Bi5SbSe3Te6 (Cm), ultrathin sheet, 2-layer stack | r2SCAN+D3(BJ) (remark: doubtful) | ionization energy 5.5 eV
CuTa2Sb3 (P-4m2) | r2SCAN | cell length a 3.762 Å | lattice parameter c 8.360 Å | D_calc 11.10 g/cc | mean NN distance 2.793 Å | average distance between Ta and its 9 nearest neighbours 2.876 Å
MoRu2Co (P-6m2), (11-20) slab, film 8.1 angstroms in thickness | r2SCAN | net magnetization 0.7 μ_B/atom
Cd3HgS3Se (Cm), gold substituting for mercury (Au_Hg), site fraction 1/4 | r2SCAN (remark: doubtful: the moment doesn't fit the electron count, so bands are partly filled on this k-mesh) | net spin magnetisation per cell 0.773 μ_B | maximum site-projected spin moment 0.191 μ_B
Au2SbTe (R-3m) | MACE-MPA-0 (machine-learned potential) | frequency of the lowest Γ-point optical mode (negative values denote imaginary frequencies) 31.10 cm^-1
CaAl2B2O7 (R-3c) | SCAN (remark: doubtful: it includes the strain energy of another functional's geometry) | enthalpy of formation -3.2 eV atom⁻¹
LaBrI2 (Cmcm) | r2SCAN+D3(BJ) | enthalpy of formation -2.2 eV atom⁻¹
MgMn2Cl6 (C2/m), ultrathin sheet, 2-layer stack | vdW-DF2 (remark: not the ground state) | net magnetization 1.1 μ_B/atom
ZrPd3Ge2 (Pmc21), hafnium substituting for zirconium (Hf_Zr), site fraction 1/4 | SevenNet-0 (machine-learned potential) | energy of substitution 0.2 eV
europium(II) iodide (Pnma), (100) slab, film 12.1 angstroms in thickness | PBEsol | maximum site-projected spin moment 6.944 μ_B
β-KSiH3 (Pnma), Ga substituting for Si, 1 in 8 | PBEsol | energy of substitution 0.9 eV
molybdenum diphosphide (Cmc21) | r2SCAN | N(E) within ~0.2 eV of EF 0.158 states/eV per atom
RuCoAl (Cmcm), (001) surface, 10.6 Å film | PBEsol | mean NN distance 2.424 Å | film thickness (nucleus to nucleus) 8.963 Å | shortest interatomic contact 2.325 Å
Mg2Cr3GaS8 (R-3m), neutral chromium on the magnesium site (Cr_Mg), pure-element reservoirs, 28-atom supercell | HSE06 (remark: not the ground state; doubtful: it includes the strain energy of another functional's geometry) | formation energy 1.9 eV
HfCr3 (C2/m), scandium substituting for hafnium (Sc_Hf) (16-fold site), site fraction 1/9 | r2SCAN+SOC | N(E) within ~0.4 eV of EF 0.752 states/eV per atom
V10Ge7 (P-31m), antimony substituting for germanium (Sb_Ge) (12-fold site), site fraction 1/14 | optB86b-vdW (remark: doubtful: it includes the strain energy of another functional's geometry) | energy of substitution 1.1 eV
GdPd2Si3 (P6/mmm) | PET-OMat-S (machine-learned potential) | average volume per atom 17 Å^3/atom
Mg4Al7Ge (C2), far pair | TPSS | N(E) within ~0.4 eV of EF 0.425 states/eV per atom
TaMoCo4Pt2 (Amm2), neutral platinum on the tantalum site (Pt_Ta), pure-element reservoirs, 32-atom supercell | BEEF-vdW (remark: doubtful: it includes the strain energy of another functional's geometry) | formation energy 2.0 eV
BaCoSi (P4/nmm) | HSE06 | net magnetization 0.1 μ_B/atom
Pt3In (P63/mmc), (0001) slab, film 9.2 angstroms in thickness | WC (remark: doubtful: it includes the strain energy of another functional's geometry) | surface energy 1.6 J/m²
AcPtI, bromine substituting for iodine (Br_I) in a sheet, Br doping level: 25% | LDA (remark: doubtful) | ionization energy 4.9 eV
Ti4MnSe8 (R-3m), As substituting for Se (3-fold site), 1 in 16 | PBEsol+DMFT | highest long-lived on-site d-electron moment in the paramagnetic (PM) phase 4.287 μ_B | largest instantaneous d-electron local moment 4.352 μ_B
In3Al2N2P3 (Imm2) | r2SCAN+rVV10 | calculated band gap Eg 0.6 eV